Calculated properties

Cu<sub>17</sub>La<sub>2</sub> (space group R-3m) was studied in r²SCAN, where its magnetization M equals 0.0 μB per atom.
Within r²SCAN, Ta2Fe3Si (space group P63/mmc) is found to have a magnetization M of 0.0 μB per atom.
Within r²SCAN, Na3VO4 (space group P21/m) is found to have an E<sub>form</sub> of -2.3 eV/atom. As measured, Na3VO4 (phase not stated) has a formation enthalpy of -2.275 eV/atom (298 K).
RePb<sub>2</sub>O<sub>5</sub> (space group Ibam) was studied in PBEsol, where its E<sub>form</sub> equals -1.4 eV/atom.